Formula & Space group & Case & Theory & Remark & Result \\
\hline
NbSi3C2Ge2 & Amm2 & at 5 GPa & GGA-PBEsol & - & density of states within about 0.2 eV of the Fermi level 0.319 states/eV per atom \\
hexagonal CsTiBr$_{3}$ & P6$_{3}$/mmc & - & GGA-PBEsol & - & density of states within about 0.2 eV of the Fermi level 0.575 states/eV per atom; spin polarisation near the Fermi level 79.34 % \\
anti-rutile dititanium nitride & - & -0.8% biaxial strain in the (001) plane & DFT-LDA & - & density of states within about 0.2 eV of the Fermi level 0.478 states/eV per atom; energy relative to the unstrained cell 2.528 meV/atom; mean in-plane stress, positive in tension -4.088 GPa \\
β′-AgZn & Pm-3m & - & GGA-PBEsol & - & density of states within about 0.2 eV of the Fermi level 0.254 states/eV per atom; mean Fermi velocity 13.89 10⁵ m/s \\
cubic Ca$_{6}$BiSiN$_{2}$ & Fm-3m & - & DFT-LDA & - & density of states within about 0.2 eV of the Fermi level 0.536 states/eV per atom \\
CuAuSn8 & C222 & - & GGA-PBEsol & doubtful & density of states within about 0.2 eV of the Fermi level 0.486 states/eV per atom \\
B2 TiCu & Pm-3m & - & revPBE & doubtful & density of states within about 0.2 eV of the Fermi level 0.771 states/eV per atom; spin polarisation near the Fermi level -4.90 % \\
tetragonal TaSbSe$_{5}$ & I4mm & - & GGA-PBE & - & density of states within about 0.2 eV of the Fermi level 0.433 states/eV per atom \\
monoclinic Pd$_{2}$Au$_{3}$Ag$_{2}$Si$_{3}$ & P2/m & - & GGA-PBEsol & doubtful & density of states within about 0.2 eV of the Fermi level 0.302 states/eV per atom \\
monoclinic Zr$_{2}$Ni$_{2}$Ge$_{3}$Si & Pm & - & LAK & - & density of states within about 0.2 eV of the Fermi level 0.284 states/eV per atom \\
monoclinic MoCrB$_{8}$ & C2/m & +1.6% uniaxial strain along [010] & GGA-PBEsol & - & density of states within about 0.2 eV of the Fermi level 0.112 states/eV per atom; energy relative to the unstrained cell 2.651 meV/atom; uniaxial stress, positive in tension 6.964 GPa \\
Hf3WCN3 & P4mm & - & r2SCAN meta-GGA & doubtful & density of states within about 0.2 eV of the Fermi level 0.370 states/eV per atom \\
monoclinic PdNi$_{3}$Ge$_{4}$ & Pm & -3% uniaxial strain along [100], other dimensions held & GGA-PBEsol & - & density of states within about 0.2 eV of the Fermi level 0.319 states/eV per atom; energy relative to the unstrained cell 10.66 meV/atom; uniaxial stress, positive in tension -8.073 GPa \\
MoRuSe2Te2 & P2/m & at 4 GPa & LAK & - & density of states within about 0.2 eV of the Fermi level 0.349 states/eV per atom \\
rhombohedral Ni$_{3}$Au$_{3}$Sn$_{2}$ & R-3m & +1% biaxial strain in the (10-10) plane & GGA-PBEsol & - & density of states within about 0.2 eV of the Fermi level 0.463 states/eV per atom; energy relative to the unstrained cell 0.178 meV/atom; mean in-plane stress, positive in tension 0.288 GPa \\
rhombohedral tungsten monocarbide & R3m & -2.4% biaxial strain in the (0001) plane & r2SCAN meta-GGA & - & density of states within about 0.2 eV of the Fermi level 0.355 states/eV per atom; mean Fermi velocity 4.831 10⁵ m/s \\
monoclinic SnSi$_{3}$C$_{2}$Ge$_{2}$ & Cm & -1% biaxial strain in the (001) plane & r2SCAN meta-GGA & - & density of states within about 0.2 eV of the Fermi level 0.050 states/eV per atom; energy relative to the unstrained cell 2.479 meV/atom; mean in-plane stress, positive in tension -2.204 GPa \\
Cr2AlNbSe6 & R3 & - & r2SCAN meta-GGA & - & density of states within about 0.2 eV of the Fermi level 0.247 states/eV per atom; spin polarisation near the Fermi level -96.74 %; largest spin moment on one atom 2.900 μB \\
TmCd & Pm-3m & on the lattice of TmZn & RPBE & doubtful & density of states within about 0.2 eV of the Fermi level 4.380 states/eV per atom \\
tetragonal Sr$_{2}$TiTaO$_{6}$ & P4/mmm & +1.5% shear strain between [110] and [001] & r2SCAN meta-GGA & - & density of states within about 0.2 eV of the Fermi level 0.213 states/eV per atom; energy relative to the unstrained cell 0.791 meV/atom; shear stress 1.364 GPa \\
L12 AgAu$_{3}$ & - & +1.5% biaxial strain in the (001) plane & BLYP & - & density of states within about 0.2 eV of the Fermi level 0.299 states/eV per atom; mean Fermi velocity 10.01 10⁵ m/s; energy relative to the unstrained cell 2.076 meV/atom; mean in-plane stress, positive in tension 0.835 GPa \\
Ti2Zn & I4/mmm & on the lattice of Hf2Zn & GGA-PBEsol & - & density of states within about 0.2 eV of the Fermi level 1.014 states/eV per atom; mean Fermi velocity 2.563 10⁵ m/s \\
Nb$_{2}$SnMoS$_{8}$ & - & nanosheet, +3.2% uniaxial strain along a shortest lattice vector & GGA-PBEsol & - & density of states within about 0.2 eV of the Fermi level 0.449 states/eV per atom; energy relative to the unstrained cell 6.639 meV/atom; uniaxial stress, positive in tension 1.817 N/m \\
tetragonal K$_{2}$ZrWO$_{6}$ & P4/mmm & at 12 GPa & r2SCAN meta-GGA & - & density of states within about 0.2 eV of the Fermi level 0.093 states/eV per atom \\